Simulation summary

| crystal | system | method | activation energy for 3D migration [eV] |
|---|---|---|---|
| AlAs | Ca migration by the interstitial mechanism, zinc-blende, charge +2 | RPA+ on r²SCAN's orbitals | 1.56 |